Within r²SCAN+rVV10, polar orthorhombic (Pca21) Hf0.5Zr0.5O2 with La on 3.12% of the cation sites and P on 3.12% of the cation sites (stress-free, one quasi-random Hf15Zr15LaPO64 cell) is found to have an average QTAIM atomic charge of La of 2.15 e, an average QTAIM atomic charge of Hf of 2.73 e, an average QTAIM atomic charge of Zr of 2.69 e, an average QTAIM atomic charge of P of 3.84 e and an average QTAIM atomic charge of O of -1.36 e.
monoclinic Hf0.5Zr0.5O2 (P21/c) alloyed with La and W at 6.25% and 3.12% of the metal sites, respectively (fully relaxed, single Zr15Hf14La2WO64 SQS) was studied in r²SCAN+rVV10, where its average QTAIM atomic charge of La equals 2.14 e, its average QTAIM atomic charge of Hf equals 2.72 e, its average QTAIM atomic charge of Zr equals 2.68 e, its average QTAIM atomic charge of W equals 3.12 e and its average QTAIM atomic charge of O equals -1.34 e.